compound  space group  method  result
Fe2AuAs  P21/m  r2SCAN+rVV10  density 10.72 g/cm³; decomposition energy (negative if stable) 125 meV/atom; cohesive energy (E_coh) 4.13 eV per atom; electronic density of states at the Fermi level N(EF) 0.52 per eV per atom
monoclinic Cu3Ti8Te  C2/m  optB86b-vdW  density 6.07 g/cm³; electronic density of states at the Fermi level N(EF) 0.80 per eV per atom
CuHgO2  I41/a  r2SCAN meta-GGA  density 9.53 g/cm³; decomposition energy (negative if stable) 45 meV/atom; cohesive energy (E_coh) 3.05 eV per atom
tetragonal IrInCoS4  P4122  r2SCAN+rVV10  density 6.24 g/cm³; decomposition energy (negative if stable) 7 meV/atom; cohesive energy (E_coh) 4.53 eV per atom